Mo thermal ALD on Mo(110) with MoOCl4 as the precursor and CH3CH2OH as the co-reactant, doses: 10 Pa for 2 s then 100 Pa for 10 s, with 5 s purges | a mean-field microkinetic model on rev-vdW-DF2 (worse than guessing on published processes) (remark: this model missed its lab check; saturation is unsure, as dense layers rebuild the surface; no growth of Mo, with solid MoCl2 favoured; that may be false, as this functional puts deposition too far uphill; not yet steady) | net growth per cycle (GPC) of Mo at 100 °C: 0.00 atoms/nm²